Computed values

According to DFT (r2SCAN), Ta₃HfO₈ (Pmmm) has a theoretical electronic band gap of 0.00 eV.